First-principles data

r2SCANh run on MgZn5S5Se (space group R3m) finished: theoretical widest DOS gap near the Fermi level E_F = 2.795 eV, theoretical energy separation between the highest filled and lowest empty states = 2.795 eV
PBEsol+SOC run on LiYB4H16 (space group P-42m, tetragonal), neutral hydrogen vacancy (V_H) (site 2 of 3), 44-atom cell finished: theoretical widest DOS gap near the Fermi level E_F = 2.417 eV, theoretical energy separation between the highest filled and lowest empty states = 1.077 eV